Computed values

* yttrium copper gold silicide YCuAuSi$_{2}$ (space group I$\bar{4}$m2, #119): r2SCAN Y 4d orbital occupancy per atom 2.3, E$_{F}$-referenced center of mass of the occupied Y 4d partial DOS -3.01 eV, Cu 3d orbital occupancy per atom 9.7, E$_{F}$-referenced center of mass of the occupied Cu 3d partial DOS -3.63 eV, Au 5d orbital occupancy per atom 9.5, E$_{F}$-referenced center of mass of the occupied Au 5d partial DOS -6.21 eV
* Zr-Pd-Sn compound ZrPd$_{5}$Sn (space group P4/mmm, #123): r2SCAN Zr 4d orbital occupancy per atom 2.7, E$_{F}$-referenced center of mass of the occupied Zr 4d partial DOS -3.70 eV, Pd 4d orbital occupancy per atom 9.3, E$_{F}$-referenced center of mass of the occupied Pd 4d partial DOS -3.71 eV, Sn 5s orbital occupancy per atom 1.4, E$_{F}$-referenced center of mass of the occupied Sn 5s partial DOS -8.42 eV
* Hf3Fe2Ga6 (space group Pmmn): r2SCAN Hf 5d orbital occupancy per atom 3.2, E$_{F}$-referenced center of mass of the occupied Hf 5d partial DOS -2.48 eV, Fe 3d orbital occupancy per atom 6.7, E$_{F}$-referenced center of mass of the occupied Fe 3d partial DOS -2.61 eV, Ga 4s orbital occupancy per atom 1.0, E$_{F}$-referenced center of mass of the occupied Ga 4s partial DOS -7.00 eV
* lanthanum palladium gallium germanide LaPd$_{2}$GaGe (space group P4/nmm, #129): r2SCAN Ge 4p orbital occupancy per atom 2.8, E$_{F}$-referenced center of mass of the occupied Ge 4p partial DOS -3.02 eV
* K2RhBr2Cl4 (space group I4/mmm): r²SCAN+rVV10 K 3p orbital occupancy per atom 6.0, E$_{F}$-referenced center of mass of the occupied K 3p partial DOS -12.06 eV, Rh 4d orbital occupancy per atom 7.5, E$_{F}$-referenced center of mass of the occupied Rh 4d partial DOS -2.71 eV, Br 4p orbital occupancy per atom 5.3, E$_{F}$-referenced center of mass of the occupied Br 4p partial DOS -1.75 eV
* Zr3Zn4Ga2 (space group C2/m): r2SCAN Ga 4p orbital occupancy per atom 3.0, E$_{F}$-referenced center of mass of the occupied Ga 4p partial DOS -2.74 eV
* La-Ir-Sn compound LaIrSn$_{5}$ (space group P4/mmm, #123): r2SCAN Sn 5s orbital occupancy per atom 1.5, E$_{F}$-referenced center of mass of the occupied Sn 5s partial DOS -7.56 eV, Sn 5p orbital occupancy per atom 2.4, E$_{F}$-referenced center of mass of the occupied Sn 5p partial DOS -3.56 eV
* La-Ni-Sn compound LaNi$_{4}$Sn (space group Cmmm, #65): r2SCAN Sn 5s orbital occupancy per atom 1.4, E$_{F}$-referenced center of mass of the occupied Sn 5s partial DOS -8.44 eV, Sn 5p orbital occupancy per atom 3.0, E$_{F}$-referenced center of mass of the occupied Sn 5p partial DOS -3.70 eV
* lanthanum yttrium scandium oxide LaY$_{3}$Sc$_{4}$O$_{12}$ (space group Pm, #6): r2SCAN La 5d orbital occupancy per atom 1.2, occupied La 5d band center relative to the valence band maximum -2.19 eV, La 4f orbital occupancy per atom 0.2, occupied La 4f band center relative to the valence band maximum -1.25 eV, Y 4d orbital occupancy per atom 1.2, occupied Y 4d band center relative to the valence band maximum -2.18 eV
* manganese rhodium silicide Mn$_{2}$Rh$_{3}$Si (space group Cmmm, #65): r2SCAN Mn 3d orbital occupancy per atom 5.5, E$_{F}$-referenced center of mass of the occupied Mn 3d partial DOS -2.79 eV, Rh 4d orbital occupancy per atom 8.5, E$_{F}$-referenced center of mass of the occupied Rh 4d partial DOS -2.98 eV, Si 3p orbital occupancy per atom 2.8, E$_{F}$-referenced center of mass of the occupied Si 3p partial DOS -4.77 eV
* La-Fe-Sn compound La$_{2}$FeSn$_{2}$ (space group C2/m, #12): r2SCAN La 5d orbital occupancy per atom 2.2, E$_{F}$-referenced center of mass of the occupied La 5d partial DOS -1.81 eV, La 4f orbital occupancy per atom 0.1, E$_{F}$-referenced center of mass of the occupied La 4f partial DOS -1.36 eV, Fe 3d orbital occupancy per atom 6.6, E$_{F}$-referenced center of mass of the occupied Fe 3d partial DOS -2.88 eV
* ordered Ba$_{0.125}$Sr$_{0.75}$Ca$_{0.125}$ (space group C2/m, #12): r2SCAN Ba 5p orbital occupancy per atom 6.0, E$_{F}$-referenced center of mass of the occupied Ba 5p partial DOS -14.69 eV